Calculated properties

Compound  Space group  Theory  Result
Li2Cd2O3  C2/m  DFT (r2SCAN)  density 5.77 g/cm³; energy above competing phases 55 meV/atom; cohesive energy 3.49 eV/atom
Fe3Co7  C2/m  DFT (r2SCAN)  shear modulus 109 GPa; Young's modulus 277 GPa
Hf4Fe4Ge7  I4/mmm  DFT (r2SCAN)  magnetisation μ0M in r2SCAN 0.00 T
NaZn2GaSe4  I-4  r²SCAN+rVV10  mass that the first step takes up as O2 3.2 %
MgSiAsP  I212121  DFT (r2SCAN)  bulk modulus 72 GPa
Eu2Pd3AuGa4  P4mm  DFT (r2SCAN)  bulk modulus 91 GPa
TaOs3  Pm-3m  DFT (r2SCAN)  bulk modulus 358 GPa
Ba2PtH6  Cmce  DFT (r2SCAN)  bulk modulus 39 GPa